* Ag1 C1 Rh1 Sr2 (P4/mmm, no. 123): r2SCAN number of electrons in occupied 4d states per Rh atom 8.3, centre of gravity of the occupied Rh 4d states with respect to the Fermi energy -2.44 eV, number of electrons in occupied 4d states per Ag atom 9.9, centre of gravity of the occupied Ag 4d states with respect to the Fermi energy -4.79 eV, number of electrons in occupied 2p states per C atom 3.5, centre of gravity of the occupied C 2p states with respect to the Fermi energy -2.71 eV
* K2 Pd1 Se4 V1 (Fddd, no. 70): r2SCAN+rVV10 spectral width of the hyperbolic regime 0.00 eV, mean imaginary part of the interband dielectric function from 800 to 2500 nm 4.4
* Cu1 Lu1 Sn1 (P6_3mc, no. 186): r2SCAN (remark: metallic, and in good metals electrons carry most of the heat) κe (Wiedemann–Franz, 300 K) 40 W/(m K), B/G ratio 1.45, longitudinal acoustic velocity 4.19 km s⁻¹, shear wave velocity 2.51 km s⁻¹, Debye-averaged speed of sound 2.78 km s⁻¹, Debye temperature 303 K, theoretical minimum κL 0.69 W/(m K)
* La1 Mn2 N1 P1 (Cmcm, no. 63): r2SCAN number of electrons in occupied 3p states per P atom 4.0, centre of gravity of the occupied P 3p states with respect to the Fermi energy -4.10 eV, number of electrons in occupied 2p states per N atom 4.1, centre of gravity of the occupied N 2p states with respect to the Fermi energy -3.78 eV
* Rb2CuAs (Cmcm): r2SCAN+rVV10 energy separation between the two highest valence bands 0.42 eV
* Cs4CdCl6 (R-3c): r2SCAN+rVV10 average partial charge on cesium by Bader partitioning 0.86 e, average partial charge on cadmium by Bader partitioning 1.20 e, average partial charge on chlorine by Bader partitioning -0.77 e
* C1 Co6 Zr2 (Fm-3m, no. 225): r2SCAN interband ε2 at 0.5 eV 40, interband ε2 at 0.75 eV 30, interband ε2 at 1 eV 30, interband ε2 at 1.25 eV 29, interband ε2 at 1.5 eV 28, interband ε2 at 2 eV 33
* Sc2CHF (P3m1, no. 156): r2SCAN electric field gradient Vzz at C 0.06 ×10²¹ V/m², ηQ(C) 0.00, electric field gradient Vzz at H -0.25 ×10²¹ V/m², ηQ(H) 0.00, H NQCC (absolute value) 0.017 MHz, H NQR frequency ν_NQR (highest line) 0.013 MHz
* Ru5 Si1 Ta2 (Pbam, no. 55): r2SCAN average QTAIM atomic volume of Ta 12.0 Å3, average QTAIM atomic volume of Ru 15.8 Å3, average QTAIM atomic volume of Si 11.3 Å3
* SrCuAlTe3 (P21/m): r2SCAN+rVV10 elastic constant C11 54.0 GPa, elastic constant C12 25.7 GPa, elastic constant C13 35.4 GPa, elastic constant C22 92.8 GPa, elastic constant C23 28.9 GPa, elastic constant C33 86.6 GPa
* N8 Sr4 Th3 U1 (R-3m, no. 166): r2SCAN atomic volume 17.7 Å³/atom
* Ge2 La4 N1 (Cmce, no. 64): r2SCAN interband ε2 at 0.5 eV 13, interband ε2 at 0.75 eV 11, interband ε2 at 1 eV 15, interband ε2 at 1.25 eV 15, interband ε2 at 1.5 eV 15, interband ε2 at 2 eV 13
* Fe1 Ni1 Si2 Zr1 (I-4m2, no. 119): r2SCAN magnetic moment per atom 0.00 μB/atom
* Ga1 Ir6 Ti5 (Immm, no. 71): r2SCAN atomic volume 14.7 Å³/atom
* Ge2 La1 Ni9 (I4_1/amd, no. 141): r2SCAN ratio of absorption cross-section to particle volume for a small sphere suspended in water at wavelengths of 400 to 700 nm 18 μm²/μm³, ratio of absorption cross-section to particle volume for a small sphere suspended in water at wavelengths of 700 to 1350 nm 3.5 μm²/μm³
* Hf4 N8 Zr3 (C2/m, no. 12): r2SCAN VLT (10 nm film) 80 %, spectral width of the hyperbolic regime 0.00 eV, mean imaginary part of the interband dielectric function from 800 to 2500 nm 3.5
* In1 N2 Sn1 Zr4 (P-6m2, no. 187): r2SCAN electric field gradient Vzz at N -0.07 ×10²¹ V/m², ηQ(N) 0.00, N NQCC (absolute value) 0.033 MHz, N NQR frequency ν_NQR (highest line) 0.024 MHz
* EuAt2 (P-3m1): r2SCAN+rVV10 B/G ratio 1.82, longitudinal acoustic velocity 1.80 km s⁻¹, shear wave velocity 1.02 km s⁻¹, Debye-averaged speed of sound 1.13 km s⁻¹, Debye temperature 94 K, theoretical minimum κL 0.17 W/(m K)
* antiperovskite Ca3SnN: r2SCAN μ_0M_s 0.044 T, spin polarization of the density of states at the Fermi level -34 %
* Br6 Ce1 Y1 (C2/m, no. 12): r2SCAN+rVV10 conduction-band mass along the layers 9.0 m_e, conduction-band density-of-states effective mass 12 m_e, effective density of states in the conduction band at 300 K 1e+21 per cm³, energy separation to the next conduction band of the same spin 0.00 eV, energy separation to the opposite-spin conduction band minimum 0.80 eV, mh* (DOS) 25 m_e
* Hf2Ni2InBi (I-42d): r2SCAN electron band mass 0.56 m_e
* wurtzite GaN (P63mc): r2SCAN number of electrons in occupied 4s states per Ga atom 0.7, VBM-referenced center of mass of the occupied Ga 4s partial DOS -7.27 eV, number of electrons in occupied 4p states per Ga atom 0.9, VBM-referenced center of mass of the occupied Ga 4p partial DOS -3.34 eV, number of electrons in occupied 2p states per N atom 4.3, VBM-referenced center of mass of the occupied N 2p partial DOS -2.84 eV
* Ba2 O7 P2 (Pnma, no. 62): r2SCAN average partial charge on barium by Bader partitioning 1.69 e, average partial charge on phosphorus by Bader partitioning 3.86 e, average partial charge on oxygen by Bader partitioning -1.59 e
* B1 Ta4 Zn1 (P4/mcc, no. 124): r2SCAN reflectivity (450 nm) 52 %, reflectivity (550 nm) 54 %, reflectivity (633 nm) 55 %, reflectivity (650 nm) 55 %